DFT results

When tetragonal (P42/nmc) HfO2 with Y on 12.5% of the cation sites and compensating vacancies on 3.12% of the O sites (clamped to the polar phase's (111) plane at -2% biaxial strain, in its own lowest orientation, one quasi-random Hf28Y4O62 cell) is calculated with GGA-PBEsol (remark: not checked against measurements; the tetragonal cell is distorted, and is tetragonal only on average), the shortest edge of the pseudocubic cell is 5.083 Å, the middle edge of the pseudocubic cell is 5.093 Å and the longest edge of the pseudocubic cell is 5.098 Å.
When N-doped Pca2₁ HfO2 with N substituting on 3.12% of the anion sublattice and compensating O vacancies on 1.56% of O sites (clamped to the polar phase's (111) plane at 0% biaxial strain, in its own lowest orientation, Hf32O61N2 cell) is calculated with r2SCAN+rVV10 (remark: not checked against measurements), the shortest edge of the pseudocubic cell is 5.020 Å, the middle edge of the pseudocubic cell is 5.061 Å and the longest edge of the pseudocubic cell is 5.237 Å.